Calculated properties

1. chalcopyrite ZnGeSb2 [I-42d], Te substituting for Sb, 1 in 16: PBEsol substitution energy E_sub 0.1 eV
2. monoclinic V2Se3 [Cm, No. 8], vanadium-site titanium (site 2 of 3), 1 in every 12 substituted: HSE06 (remark: doubtful: it includes the strain energy of another functional's geometry) substitution energy E_sub -10.2 eV
3. Sr2SnO4 [P42/ncm], K substituting for Sr, 1 in 8: GAM (remark: doubtful: it includes the strain energy of another functional's geometry) substitution energy E_sub 3.9 eV
4. orthorhombic Al2Th2C3 [Pnnm, No. 58], thorium-site barium, 1 in every 8 substituted: r2SCAN+SOC substitution energy E_sub 3.5 eV
5. L21 AlPd2Ti, titanium-site scandium, 1 in every 8 substituted: r2SCAN substitution energy E_sub -0.9 eV
6. trigonal PtSnZr2S8 [P-3m1, No. 164], platinum-site rhodium, 1 in every 4 substituted: LDA (remark: doubtful: it includes the strain energy of another functional's geometry) substitution energy E_sub 0.2 eV
7. monoclinic Zn3Hg2Se3Te2 [Cm, No. 8], zinc-site indium (site 1 of 3), 1 in every 9 substituted: r2SCAN+rVV10 (remark: doubtful: it includes the strain energy of another functional's geometry) substitution energy E_sub 1.1 eV
8. monoclinic InRbCs2I4 [P2/m, No. 10], iodine-site bromine (next to 3 Cs, 1 In and 2 Rb), 1 in every 16 substituted: HSE06 substitution energy E_sub -0.4 eV
9. orthorhombic Ge9Si5 [Imm2, No. 44], germanium-site phosphorus (site 1 of 9), 1 in every 18 substituted: BLYP (remark: doubtful: it includes the strain energy of another functional's geometry) substitution energy E_sub 0.6 eV
10. Li2AuSn2 [Fddd], Pt substituting for Au, 1 in 6: LDA (remark: doubtful: it includes the strain energy of another functional's geometry) substitution energy E_sub -0.4 eV
11. orthorhombic Pd3B [Pnma, No. 62], palladium-site silver (13-fold site), 1 in every 24 substituted: vdW-DF2 (remark: doubtful: it includes the strain energy of another functional's geometry) substitution energy E_sub 0.6 eV
12. rhombohedral Sb4Te3 [R-3m, No. 166], antimony-site aluminum (6-fold site), 1 in every 16 substituted: PBEsol substitution energy E_sub -0.4 eV
13. La3Pt2In3 [P-62m], Gd substituting for La, 1 in 9: PBEsol substitution energy E_sub -0.1 eV
14. trigonal SnIr [P-3m1, No. 164], iridium-site lithium, 1 in every 18 substituted: HSE06 substitution energy E_sub -0.1 eV
15. tetragonal Al3GaZn4Y2 [P-4m2, No. 115], gallium-site tin, 1 in every 4 substituted: r2SCAN substitution energy E_sub 0.5 eV
16. monoclinic WSrO4 [C2/c, No. 15], tungsten-site rhenium, 1 in every 4 substituted: PBEsol substitution energy E_sub 3.2 eV